Simulation summary

Task: estimate the revTPSS result for zinc-blende SiGe (F-43m) (remark: doubtful: it includes the strain energy of another functional's geometry).
Answer: alloy formation energy referenced to the Fd-3m phases of germanium and silicon 19.69 meV atom⁻¹

Q: What does DFT-PBEsol give for Si3Ge5 (P-43m) (remark: doubtful)?
A: The alloy formation energy referenced to the Fd-3m phases of germanium and silicon is 12.77 meV atom⁻¹.